When the gas-phase ion-pair formation e⁻ + Co(MeCp)(chd) → Co(MeCp)⁻ + chd⁺ + e⁻ (chd: 1,3-cyclohexadiene) is calculated with PBE0-D3(BJ)//ωB97X-D3(BJ) (remark: not checked against measurements; the double hybrid and the other functionals disagree), the thermochemical threshold Eth(0 K) is 9.52 eV.

When InAs (F-43m) with Mn on 3.12% of the In sites (5.6×10²⁰ cm⁻³) (periodic array of neutral dopants, at the undoped r2SCAN+rVV10 lattice, no spin-orbit coupling) is calculated with TASK on r2SCAN geometries (remark: not checked against measurements), the Fermi-surface band velocity as a fraction of the undoped band's, corrected for folding by the dopant superlattice is 0.96, the spectral weight of the band crossing EF after unfolding is 87 %, the fraction of the band's weight on manganese at the Fermi surface is 5.8 % and the band weight on replaced host atom (undoped, at FS) is 0.8 %.

We ran r2SCAN meta-GGA on interstitial hydrogen near the interface of a HfO2/SiO2 stack on Si0.75Ge0.25(001) strained to the Si lattice (0.3 Å into the amorphous SiO2 from interface 4, the lower (001) face of Si0.75Ge0.25 against SiO2, bonded to 1 O at charge +1, bonded to 1 Si at charge -1) (remark: one site in one model; one charge is only metastable; not converged with the cell's size; its depth differs with its charge; the same calculation in HSE06 missed its lab check) and found that its +1/-1 trap level above the Si0.75Ge0.25 valence band edge is -0.12 eV.

We ran r2SCAN ΔSCF on r2SCAN+rVV10 geometries on a C atom (in C2H7NSi; bonded to 3 H and N; one of 2 alike) of the adsorbed product of the step N-SiH(NMe2)2* + H → N-SiH(NMe2)* + HNMe2 (earlier: SiH(NMe2)3 binds at N-H and loses NMe2 as HNMe2) on β-Si3N4(0001) termination carrying 6.0 NH2 + 6.0 NH per nm² (coverage 0.67 per nm²) (remark: not checked against measurements; the product may have lower forms) and found that its C 1s XPS chemical shift vs. gas-phase SiH[N(CH3)2]3 (C bonded to 3 H and N) is -1.06 eV, its initial-state C 1s binding-energy shift vs. C bound to 3 H and N in gas-phase tris(dimethylamino)silane (TDMAS) is -0.11 eV and its final-state contribution to the C 1s core-level shift vs. C bonded to 3 H and N in gas-phase SiH(NMe2)3 is -0.95 eV.

We ran r2SCAN meta-GGA on Ca on C's site in 3C-SiC [F-43m] (charge +2, Ca relaxed off the site) and found that its on-site force constant of Ca along the softest direction is 5.3 eV/Å², its on-site force constant of Ca along the intermediate principal axis is 14.6 eV/Å² and its on-site force constant of Ca along the stiffest direction is 23.0 eV/Å².

We ran HSE06-D3(BJ)//r2SCAN+rVV10 on the ligand transfer F* + AlCl(CH3)2 → CH3* + AlFCl(CH3), which hands CH3 to a top Sc atom (originally bonded to 5 F; already with 1 CH3 in place of as many F) on ScF3(100) at its fivefold site (1.62 nm² cell) (remark: not checked against measurements) and found that its initial-state adsorption energy E_ads (negative values indicate binding) is -2.25 eV.

When a C atom (bonded to 3 H and Al) of intact adsorbed AlMeCl2 on bare NiSi(010), in the setting Pnma, whose b is the shortest axis (coverage 0.89 per nm²) is calculated with r2SCAN on r2SCAN+rVV10 geometries (remark: the thin slab distorts; the surface is metastable, as it has a lower form; at best metastable, as a reacted form is lower; a charge-transfer final state, so the main line may lie higher), the C Bader charge (core-hole state, incl. hole charge) is -1.36 e and the adsorbate Bader electron gain in the core-hole state (overstates charge transfer) is 0.48.

When a C atom (bonded to O, and to Zr of the surface) of intact adsorbed CO on bare monoclinic-phase ZrO2 (-111) substrate (coverage 0.75 per nm²) is calculated with HSE06 ΔSCF on r2SCAN+rVV10 geometries (remark: not checked against measurements; less sure, as electrons probably drifted into a level that the hole pulls down), the EB(C 1s) − EB(C 1s, C bonded to O in CO gas) is -2.00 eV.

We ran RPBE//rev-vdW-DF2 on the reaction SiH3N(CH3)2* → SiH2N(CH3)2* + H* on Si-terminated NbSi2(10-12) precovered with 16.3 F per nm² (1.53 nm² cell) (remark: the layer has a lower arrangement that the search missed; the surface itself rearranges; the layer rearranges into a higher form than its reference, and a lower one may exist; may include a further rebuilding of the surface) and found that its ETS relative to the gas-phase reactant is 1.39 eV.

When vacancy-mediated Sc diffusion in Pd2Si [P-62m] (on Pd's site, paired with a vacancy of Pd) is calculated with optB86b-vdW on r2SCAN geometries (remark: not checked against measurements; activation energies built on it missed their lab check), the Em in the (001) plane is 1.29 eV, the upper bound on the 3D migration barrier is 1.93 eV and the highest saddle-point energy for solute jumps, relative to the most stable solute–vacancy pair is 1.16 eV.

We ran ωB97M-V//ωB97X-D3(BJ) on the gas-phase dissociation Y(iPr)Cl2⁻ → Y(iPr)Cl + Cl⁻ (remark: not checked against measurements) and found that its dissociation energy D_0 is 2.81 eV.

We ran DD-r2SCAN on a Ta dopant on an Al site (Ta_Al) in corundum (Al2O3) (net spin 1 μB at charge -3 and 0 μB at charge -4, in a metastable form at charge -3) (remark: one charge is never the lowest (negative U); an unsure charge correction; such barriers missed their lab check, and real ones can be far lower) and found that its classical barrier for electron capture at charge state -3 (configuration-coordinate diagram) is 0.11 eV and its Marcus barrier height for electron trapping at the defect with charge -3 is 0.11 eV.